Calculated properties

Compound; Symmetry; Case; expt.; Theory; Lattice constant a [Å]; Lattice constant c [Å]; Density [g/cm³]; Mean distance to the nearest neighbour [Å]; Shortest distance from Zn to its first shell of neighbours [Å]; Longest distance from Zn to its first shell of neighbours [Å]
4H-zinc monosulfide; P6_3mc; uniaxial strain ∥ [1-100]: -1%; "unstrained ZnS (4H, P63mc): a = 3.82, c = 12.48 Å; unstrained ZnS (α, P63mc): density 3.98 g/cm³ (300 K)"; hybrid DFT (HSE06); 3.813; 12.59; 4.053; 2.344; 2.343; 2.355